Simulation summary

DD-PBE0 on HSE06 geometries run on diamond cubic Si (Fd-3m), C on Si's site next to N on Si's site, charge 0, spin 1/2, about C3v symmetry, nucleus: Si with 4 Si at 2.35 to 2.38 Å, 3.38 Å from the atom with the most spin, mean of 3 alike (remark: sensitive to the k-mesh; rough, as it's sensitive to the k-mesh; the isotropic part lacks core polarization) finished: A_iso(²⁹Si) = -26.3 MHz, ²⁹Si anisotropic HFCC A_aniso (A∥ = A_iso + 2A_aniso) = -6.58 MHz